{"compound": "amorphous InGaZnO4 generated with a cooling rate of 3 K/ps", "system": "Zn atom (bonded to 4 O; 2.96 Å from the defect) at an O vacancy holding one H (charge +1; as H on metal; the missing O was bonded to 3 Ga; nearest metals Ga at 1.6 Å, Ga at 2.1 Å, Ga at 2.7 Å, Ga at 2.8 Å and In at 3.3 Å)", "method": "HSE06 on r2SCAN geometries", "remark": "such values missed their lab check; a learned potential made the glass; includes a lasting rearrangement of the glass", "⁶⁷Zn C_Q [MHz]": 13.9}